Computed values

Calculations on a Ruddlesden-Popper Sr₄Ti₃O₁₀ supercell (2 f.u.) containing 1 La and 1 Na on the Sr sublattice (lowest-energy configuration found, zero stress, SG P1, ideal RP-cell axes a ≤ b) with PBEsol on r2SCAN+rVV10 geometries (remark: not checked against measurements; the Ruddlesden-Popper cell can't hold tilts that may lower it) yield an average BEC of Na along a of 1.13 e, an average Born effective charge of Na along the b axis of 1.11 e, an average Born effective charge of Na along the c axis of 1.42 e, an average BEC of Sr along a of 2.44 e, an average Born effective charge of Sr along the b axis of 2.47 e and an average Born effective charge of Sr along the c axis of 2.72 e.